Simulation summary

GaRh2As(100) in Pmn21; r2SCAN meta-GGA; surface energy: 1.43 J/m²
Ga7Ge2 in P-1; r2SCAN meta-GGA; magnetic moment: 0.00 μB per atom
MgGeO3 in P63/mmc; DD-RSH-CAM with spin-orbit coupling; calculated excess of the least direct gap over the band gap by DD-RSH-CAM: 0.43 eV
Al2NiO4 in I-42d; r2SCAN meta-GGA; volume: 9.2 Å³ per atom
MoNb2O6 in P21/m; HSE06 hybrid DFT; magnetic moment: 0.00 μB per atom
Al3B2 in Cmmm; r2SCAN meta-GGA; density: 3.05 g/cm³; energy above competing phases: 190 meV/atom; cohesive energy: 4.48 eV/atom; states at Fermi level: 0.26 per eV per atom
MoBiO3 in R3c; r2SCAN+U; volume: 13.7 Å³ per atom
NbCuO4 in I4/mcm; r2SCAN meta-GGA; magnetic moment: 0.00 μB per atom
Ag2Nb2S5 in Pmm2; r2SCAN+rVV10; largest atomic moment: 0.20 μB; magnetisation: 0.00 T; size of the spin polarisation at Fermi level: 0.00 %; lead of parallel spins over the best other order: -6 meV per magnetic atom
Mo3GaO6 in P-1; r2SCAN meta-GGA; density: 5.38 g/cm³; energy above competing phases: 79 meV/atom; cohesive energy: 5.55 eV/atom
Sn12Fe4Ca3Sb in Ama2; r2SCAN meta-GGA (remark: the magnetic order is undecided); magnetic moment: 0.11 μB per atom
MoTiCrO6 in P42nm; r2SCANh; calculated least direct gap: 1.21 eV; density: 5.17 g/cm³
CaMnO4Se in Pnma; r2SCAN+U; volume: 14.6 Å³ per atom
ordered In0.25Al0.75N in R3m; r2SCAN meta-GGA; volume: 11.6 Å³ per atom
TiNiTe4 in P2/m; r2SCAN+rVV10; volume: 25.6 Å³ per atom
FeMnSe2I in P21/m; r2SCAN+rVV10; volume: 25.6 Å³ per atom
BeWO4 in I41/amd; HSE06 hybrid DFT; calculated least direct gap: 3.79 eV
Fe6MoTi2(211) in I41/amd; r2SCAN meta-GGA; surface energy: 2.69 J/m²
Ga7Fe9 in Cmmm; r2SCAN meta-GGA; formation energy: -0.07 eV per atom
CdSnAs in P63mc; r2SCAN+rVV10; volume: 29.0 Å³ per atom
ZnRh in Pm-3m, reaction: release_Zn; the RPA on a reaction (on r2SCAN's orbitals); energy to give off solid Zn by the RPA: 0.84 eV per Zn atom
Sn2O in P-1; r2SCAN+rVV10; density: 5.78 g/cm³; energy above competing phases: 133 meV/atom; cohesive energy: 4.10 eV/atom; states at Fermi level: 0.01 per eV per atom
In5Mn7Ta8 in Pmmm; r2SCAN meta-GGA; volume: 17.1 Å³ per atom
Ti3Ge in Fm-3m; r2SCAN meta-GGA; magnetic moment: 0.46 μB per atom
chalcopyrite ZnGeAs2 in I-42d; r2SCAN meta-GGA; bulk modulus: 70 GPa
Ga2FeMn in P-1; r2SCAN meta-GGA; magnetic moment: 1.28 μB per atom
FeZn2CuO4 in P-3m1; HSE06 hybrid DFT; largest atomic moment: 4.09 μB; magnetisation: 0.00 T; lead of parallel spins over the best other order: -4 meV per magnetic atom
CoFe2Nb3B in Fd-3m; r2SCAN meta-GGA; calculated band gap: 0.00 eV
Sc2Co2Se5 in P3m1; r2SCAN+rVV10; calculated band gap: 0.37 eV
Ge2MoN4 in P63; r2SCAN meta-GGA; magnetic moment: 0.00 μB per atom
monoclinic GaTlSe2(001); r2SCAN+rVV10; ionization energy: 5.62 eV
AgRuV2 in P4/nmm; r2SCAN meta-GGA; formation energy: -0.26 eV per atom